Calculated properties

crystal & case & functional & remark & result \\
\hline
unsupported (101) nanosheet comprising 8 cationic layers of orthorhombic Pca21-HfO$_2$ & polar axis c, with 1 × (O replaced by 2 Cl) on each face per 36 Å² cell & LDA on r2SCAN+rVV10 geometries & not checked against measurements; includes the effect of the field from its faces' net charge; the bare film is only metastable; it may have no barrier to the lower form; only metastable & ΔE per O → 2 Cl exchange vs. the bare slab (HCl in, H$_2$O out, negative if favorable) -2.717 eV \\
slab model of the tetragonal Hf$_{0.5}$Zr$_{0.5}$O$_2$ (110) surface (P42/nmc, free-standing, 6 cation layers) & indexed on a 3.6 × 3.6 × 5.2 Å cell, Hf and Zr in alternate planes, with 1 HCl taken up on each face per 26 Å² cell & r2SCAN+rVV10 & not checked against measurements; the bare film is only metastable; it may have no barrier to the lower form; only metastable & adsorption energy per HCl relative to the bare film (negative if favorable) -1.950 eV \\
unsupported (010) nanosheet comprising 6 cationic layers of orthorhombic Pca21-ZrO$_2$ & polar axis c, with 1 HF taken up on each face per 27 Å² cell & r2SCAN+rVV10 & not checked against measurements; the bare film is only metastable & adsorption energy per HF relative to the bare film (negative if favorable) -2.418 eV \\